We ran MACE-MPA-0 (machine-learned potential) on monoclinic Sb4As2Te3Se (Cm, #8) (remark: doubtful: it includes the strain energy of another functional's geometry) and found that its energy of mixing from Sb2AsTe2 and Sb2AsSe2 in the C2/m structure is 6.596 meV/atom.